formula, symmetry, system, method, remark, result
α-cristobalite SiO2(101) with 4.9 NH2 per nm², -, "band of the antisymmetric N-H stretch of NH2 bonded to Si (4 modes per cell) at the reacting site after the step N-H* + HfCl4 → N-HfCl3* + HCl, 1.6 nm² cell", GGA-PBEsol, such values missed their lab check in r2SCAN+rVV10; one of several forms of this termination; the product may have lower forms, intensity-weighted average harmonic wavenumber 3489 cm-1
monoclinic HfO2, P21/c, "C on O's site next to interstitial H, charge -1, at a 4-fold site of O, C1 symmetry, local vibrational mode: the highest of 2, mainly a stretch of C-H", HSE06 at r2SCAN's lattice, -, harmonic vibrational wavenumber 2942 cm-1
beta-silicon nitride, P6_3/m, "Ge–H complex (Ge_Si–H_i), charge -1, Cs symmetry, local vibrational mode: the 2nd highest of 2, a bend or wag of H across its bond to N", HSE06 at r2SCAN's lattice, may lie within the host's longitudinal optical band, harmonic vibrational wavenumber 1180 cm-1
otherwise H-covered Si(110), -, "band of the Ge-H stretch of GeH3 bonded to Si (one mode per cell) at the reacting site after the step GeH4(g) → GeH3* + H* (at two bonded surface atoms (bare Si and bare Si)), 1.3 nm² cell", GGA-PBEsol, the product may have lower forms, ω_harm 2100 cm-1
4H-silicon carbide, -, "Ti–N complex (Ti_Si–N_i), 4H polytype, charge -1, Cs symmetry, local vibrational mode: the 2nd highest of 4, an asymmetric Si-N-Ti stretch", RPBE at r2SCAN's lattice, -, harmonic vibrational wavenumber 1004 cm-1
gaseous HNCO⁻, -, "doublet, anion of: isocyanic acid", ωB97X-D3(BJ), the ion is at best metastable, harmonic vibrational frequency of mode 1 of 6 (ascending order) 620 cm-1; harmonic vibrational frequency of mode 2 of 6 (ascending order) 669 cm-1; harmonic vibrational frequency of mode 3 of 6 (ascending order) 1156 cm-1; harmonic vibrational frequency of mode 4 of 6 (ascending order) 1224 cm-1; harmonic vibrational frequency of mode 5 of 6 (ascending order) 1745 cm-1; harmonic vibrational frequency of mode 6 of 6 (ascending order) 3542 cm-1
gaseous SiCl(SH), -, name: chloro(sulfanyl)silicon, ωB97X-D3(BJ), -, harmonic vibrational frequency of mode 1 of 6 (ascending order) 189 cm-1; harmonic vibrational frequency of mode 2 of 6 (ascending order) 410 cm-1; harmonic vibrational frequency of mode 3 of 6 (ascending order) 520 cm-1; harmonic vibrational frequency of mode 4 of 6 (ascending order) 533 cm-1; harmonic vibrational frequency of mode 5 of 6 (ascending order) 777 cm-1; harmonic vibrational frequency of mode 6 of 6 (ascending order) 2739 cm-1
wurtzite gallium(III) nitride, -, "Si–N complex (Si_Ga–N_i), charge 0, Cs symmetry, local vibrational mode: the 7th highest of 11, mostly of atoms other than the defect's N and Si, in a phonon gap", r²SCAN, "its lab check passed, but had no case like this", harmonic vibrational wavenumber 515 cm-1
OH-terminated α-Al2O3(0001) with 15.3 bridging OH nm⁻², -, "band of the Si-O stretch of O bonded to two Al and Si (mixed with the skeletal bend at Si bonded to two C, N and O; one mode per cell) at the reacting site after the step O-H* + SiMe2(NMe2)2 → O-SiMe2(NMe2)* + HNMe2, 1.4 nm² per periodic cell", r2SCAN+rVV10, such values missed their lab check in r2SCAN+rVV10; the product may have lower forms, ω_harm 919 cm-1; harmonic frequency ω of the deuterated analog (D for H) 906 cm-1
gaseous AlHBr, -, name: bromohydridoaluminium, ωB97X-D3(BJ), -, harmonic vibrational frequency of mode 1 of 3 (ascending order) 412 cm-1; harmonic vibrational frequency of mode 2 of 3 (ascending order) 559 cm-1; harmonic vibrational frequency of mode 3 of 3 (ascending order) 1849 cm-1
"OH/H-terminated Ge(100)-(2×1) (one of each per dimer, all OH on the same side of the dimer row)", -, "band of the symmetric C-H stretch of CH3 bonded to C (3 modes per cell) at the reacting site after the step O-H* + Hf(NEtMe)4 → O-Hf(NEtMe)3* + HNEtMe, 1.3 nm² per periodic cell", r2SCAN+rVV10, the product may have lower forms, intensity-weighted average harmonic wavenumber 3005 cm-1; fundamental frequency in the Morse oscillator model 2876 cm-1; harmonic frequency ω of the deuterated analog (D for H) 2160 cm-1